Compound  Space group  Case  Theory  Remark  Result
B-Nb2O5  C2/c  Cl on O's site, on the 8f site with 2 Nb neighbours at a mean 1.94 Å  r2SCAN with HSE06 band edges + a polaron self-interaction correction  the host's gap is unsure; this method missed its lab check  (+1/0) level relative to the valence band maximum 3.50 eV; (+1/0) level's depth below the conduction band minimum 0.56 eV
Cu2O  Pn-3m  interstitial Cl, in the growth that favours it most, with chemical potentials relative to the elements of -1.21 eV for Cl  r2SCAN with HSE06 band edges  a lower state may be missing; the defect may not keep this charge in a larger cell; not checked against measurements  formation energy in the +1 charge state with the Fermi level at the valence band maximum 2.63 eV
oxygen vacancy with 2 incorporated hydrogen atoms near the interface of amorphous HfO2 on amorphous InGaZn4O7  -  5.4 Å into the amorphous HfO2 from interface 1  hybrid DFT (HSE06)  one site in one model; the defect moves or rebonds away from this site; a lower structure may be missing; the passivant doesn't stay bonded at the defect; not checked against measurements  binding energy of 2 H relative to free atoms (positive = bound), with the Fermi level at the valence band maximum of amorphous InGaZn4O7 10.33 eV; energy released on binding 2 free H atoms, for EF at mid-gap of amorphous InGaZn4O7 7.86 eV; Eb relative to 2 free H atoms (positive if bound), EF at the CBM of a-InGaZn4O7 5.38 eV
NaAuSn  Pnma  r2SCAN structure, axes b < a < c  DFT-PBEsol  -  ballistic-limit conductance per cross-sectional area, current crossing the (001) plane 0.305 ×10¹⁵ S/m²; ballistic-limit conductance per cross-sectional area, current crossing the (100) plane 0.239 ×10¹⁵ S/m²; ballistic-limit conductance per cross-sectional area, current crossing the (010) plane 0.359 ×10¹⁵ S/m²; ballistic-limit conductance per cross-sectional area, current crossing the (110) plane 0.326 ×10¹⁵ S/m²; ballistic-limit conductance per cross-sectional area, current crossing the (101) plane 0.287 ×10¹⁵ S/m²; ballistic-limit conductance per cross-sectional area, current crossing the (011) plane 0.349 ×10¹⁵ S/m²
Mo(110) with 3.6 Cl per nm² on its terrace  -  etch step *MoO2Cl + *Cl → MoO2Cl2(g) (the Mo is an adatom, and takes Cl from the terrace), 1.12 nm² cell  transition-state theory on r2SCAN+rVV10  not checked against measurements; the products lie above the transition state  log10 of the rate constant for crossing the barrier (in s⁻¹) at 25 °C 1.5; log10 of the rate constant for crossing the barrier (in s⁻¹) at 250 °C 6.3; log10 of the rate constant for crossing the barrier (in s⁻¹) at 600 °C 8.8
a Si dangling bond (backed by two Si and one O) near the interface of Al2O3 on Si(001)  -  0.6 Å into the Si from interface 1, the upper (001) face of Si against Al2O3, total charge 0, reaction: Si-H + HF → Si-F + H2  DFT (r2SCAN)  one path at one site in one model; only H's modes are counted; not checked against measurements  ZPE(TS) − ZPE(initial state), H isotope -0.095 eV; zero-point energy of the transition state minus that of the reactant state, with deuterium -0.067 eV; ΔZPE of the reverse barrier with hydrogen -0.015 eV; ΔZPE of the reverse barrier with deuterium -0.011 eV; ZPE correction to the reaction energy (H) -0.080 eV; zero-point energy contribution to ΔE of reaction, with deuterium -0.057 eV
RhSi  Pnma  B at an interstitial site (B_i)  r2SCAN + defect scattering theory  not checked against measurements; only the initial slope, as a whole at.% may add far less; may not be converged with the cell's size  Tr(Δρ0)/(3c) (c → 0) 130 μΩ cm per at.%; Δρ0,a/c in the dilute limit 268 μΩ cm per at.%; b-axis residual resistivity per atomic percent in the dilute limit 39.5 μΩ cm per at.%; out-of-plane (c-axis) residual resistivity per at.%, dilute limit 83.5 μΩ cm per at.%
reaction Ru(CH3)Cp(CO)2(g) + 6 (CH3)2NNH2(g) → Ru(s) + 6 CH3NCH2(g) + 6 HCN(g) + 2 CO(g) + 10 H2(g)  -  -  rev-vdW-DF2  this method missed its lab check, putting depositions too far uphill  electronic energy of reaction 12.51 eV; ΔG at 200 °C with each gas at 1 bar -2.20 eV; ΔG at 300 °C with each gas at 1 bar -4.65 eV; ΔG at 400 °C with each gas at 1 bar -7.12 eV
amorphous InGaZnO_x (In/Ga/Zn molar ratio 1/1/4)  -  In atom (bonded to 6 O at 2.06 to 2.27 Å), defect-free, quenched sample 3  LAK on r2SCAN geometries  such values missed their lab check, which had only other elements; a learned potential made the glass  ¹¹⁵In C_Q 205 MHz
elementary step MoOI2* + * → MoOI* + I* on tetragonal MoSi2(112) with Si termination  -  -  harmonic transition-state theory on RPBE//rev-vdW-DF2  the surface itself rearranges; no saddle, as the path falls straight to the products  log10(kf/s⁻¹) at 200 °C 13.0; log10(kf/s⁻¹) at 300 °C 13.1; log10(kf/s⁻¹) at 400 °C 13.1; log10 of the site-normalized backward rate constant in s⁻¹ at unit coverages, 300 °C 6.5
wurtzite InN  P6_3mc  substitutional Mg on the In site (MgIn), charge -1, no free-carrier scattering, 1e20 defects/cm³, averaged over directions  HSE06 (partly with r2SCAN force constants) + T-matrix and Boltzmann transport  the same calculation in r2SCAN missed its lab check on dopants that give free carriers; the defect's scattering is probably a little low  loss of lattice thermal conductivity (LTC) at 300 K 44 %; extra thermal resistivity at T = 300 K 5.9 m K/kW
amorphous InGaZnO_x (In/Ga/Zn molar ratio 5/1/3)  -  In atom (bonded to 6 O; to 5 O without the defect; 2.85 Å from the defect) at interstitial H (charge -1; as a hydroxyl; nearest metals Zn at 2.5 Å, Zn at 2.6 Å, Zn at 2.6 Å, In at 2.9 Å and In at 2.9 Å)  DFT (r2SCAN)  not checked against measurements; a learned potential made the glass; metals trap two of the electrons, and in HSE06 such forms are almost never as stable as charge +1; includes a lasting rearrangement of the glass; without the cell's charged background, about 0.2 eV higher per unit of positive charge; with the core hole its sign may differ  In 1s XPS binding energy shift (initial-state approximation) referenced to the mean of all In sites in the defect-free film -0.03 eV; initial-state In 1s core-level binding energy shift relative to the same atom in the defect-free structure 0.05 eV